DFT results

uncoated AlN(10-10) substrate, ordered monolayer of the carboxylic acid C8H8O2 (R-COOH → RCOO* + H*, R = benzyl, H* on a surface anion), coverage 3.24 molecules nm⁻², 1 per surface cell by optB88-vdW on rev-vdW-DF2 geometries (remark: this kind of calculation missed its lab check; such changes were mostly too negative) => work function shift relative to the uncoated surface, from the vacuum potential step in the absence of band bending -1.35 eV
Al2SbAs [P-4m2], Ag interstitial, atomically ordered alloy by r2SCAN+rVV10 with HSE06 band edges (remark: a lower state may be missing) => maximum stable charge state 1 e, lowest stable charge state 0.00 e
Sn substituted for one N atom 4.3 Å below the TiN(100) surface by RPBE on rescaled rev-vdW-DF2 geometries (remark: the same calculation in rev-vdW-DF2 missed its lab check on pure metals) => substitution energy (Sn taken from solid α-Sn, N returned to gaseous NH3 minus 3/2 H2) 10.14 eV
hydroxylated alpha-Al2O3 (0001) carrying 15.3 × 10¹⁴ bridging OH/cm², band of the bend of OH bonded to two Al (the 4th highest in wavenumber of 4 such; one mode per cell) at the reacting site after the step O-H* + Si(nPr)Cl3 → O-Si(nPr)Cl2* + HCl, slab model with a cell area of 1.4 nm² by GGA-PBEsol (remark: such values missed their lab check in r2SCAN+rVV10; the product may have lower forms; less sure, as it couples to atoms that were held) => harmonic frequency 794 cm^-1